Simulation summary

Compound & Symmetry & Method & Remark & Total energy with respect to the I4mm-ordered phase [meV per atom] \\
\hline
YSc2In2N5 & Cmcm & LDA & doubtful: it includes the strain energy of another functional's geometry & -1.597 \\